Simulation summary

According to r2SCAN-D4/SMD//B3LYP-D4, H₂O₂-mediated cleavage of the Ta–N bond in aqueous solution (O–O bond preserved, oxidised tantalum nitride surface modelled as a TaO(OH)₂-NHTaO(OH)₂ cluster) (3 extra explicit H2O, [etchant] = 1 M, incoming ligand coordinates to the metal first) (remark: this method missed its lab check; includes the metal's uptake of water; the metal may hold too few waters; forms with a further bridge, which can be much lower, were left out) has a ΔG of the reactant complex vs. separated reactants (25 °C) of -79.3 kJ mol⁻¹, a Gibbs free energy change at 25 °C from the separated reactants to transition state 1 (Ta-O bond-forming step) of -76.5 kJ mol⁻¹, a ΔG(INT1) at 25 °C relative to separated reactants (scissile bond intact, incoming non-water ligand coordinated to the metal) of -87.2 kJ mol⁻¹, a relative Gibbs energy of TS2 (2 H transfers, 25 °C, separated reactants = 0) of -96.5 kJ mol⁻¹, a relative free energy of the bond-intact second intermediate bearing a new non-aqua ligand on the metal (25 °C, sum of isolated reactants set to zero) of -101.0 kJ mol⁻¹ and a Gibbs free energy change from the separated reactants to the product complex at 25 °C of -137.4 kJ mol⁻¹.
According to ωB97M-V/C-PCM//B3LYP-D4, aqueous-phase silicon–nitrogen bond scission by HF in silicon oxynitride modeled as the Si(NHSiH₃)(OSiH₃)(OH)-NHSiH₃ cluster (3 additional explicit H₂O, etchant at 1 mol L⁻¹, associative reaction path) (remark: this method missed its lab check) has a ΔG of the reactant complex vs. separated reactants (25 °C) of 42.7 kJ mol⁻¹, a Gibbs free energy change at 25 °C from the separated reactants to transition state 1 (Si-F bond-forming step) of 56.3 kJ mol⁻¹, a Gibbs free energy of the first intermediate (adduct) relative to the separated reactants at 25 °C of -3.6 kJ mol⁻¹, a G_rel of intermediate 2 (adduct, 25 °C, reference: reactants at infinite separation) of -5.7 kJ mol⁻¹, a Gibbs free energy of TS2 (Si–N bond cleavage) relative to the separated reactants at 25 °C of 5.7 kJ mol⁻¹ and a Gibbs free energy change from the separated reactants to the product complex at 25 °C of -10.5 kJ mol⁻¹.